Simulation summary

* Ga2Cu9Pt2IrNi2 [P2/m, no. 10], (21-2) facet: RPBE Ead of C using RPBE 2.66 eV
* PbPd2La [Pmma, no. 51], (001) facet: RPBE Ead of C using RPBE 3.87 eV, RPBE-calculated adsorption energy E_ads for CH3 1.12 eV, C adsorption energy minus CH3 adsorption energy (RPBE) 2.76 eV
* Ir2La3O [C2/c, no. 15], (110) facet: RPBE Ead of C using RPBE 2.33 eV, RPBE-calculated adsorption energy E_ads for CH3 0.52 eV, C adsorption energy minus CH3 adsorption energy (RPBE) 1.81 eV
* TbNi2Si2 [I4/mmm], (103) surface: RPBE Ead of C using RPBE 3.14 eV, Ead of O using RPBE -1.73 eV, RPBE adsorption energy difference E_ads(C) − E_ads(O) 4.87 eV
* Ni2SnGe [Pmmn], (001) surface, slab: large: RPBE Ead of C using RPBE 3.56 eV
* Sn8Ni17Mn7 [Fm-3m, no. 225], (110) facet: RPBE Ead of C using RPBE 1.94 eV, Ead of O using RPBE -0.01 eV, RPBE adsorption energy difference E_ads(C) − E_ads(O) 1.95 eV
* WSi [P4/nmm], (001) surface, slab: large: RPBE Ead of C using RPBE 1.69 eV, Ead of O using RPBE -0.11 eV, RPBE adsorption energy difference E_ads(C) − E_ads(O) 1.81 eV
* Sn2IrSr [Cmcm, no. 63], (010) facet, slab: large: RPBE Ead of C using RPBE 3.66 eV, RPBE-calculated adsorption energy E_ads for CH3 0.79 eV, C adsorption energy minus CH3 adsorption energy (RPBE) 2.87 eV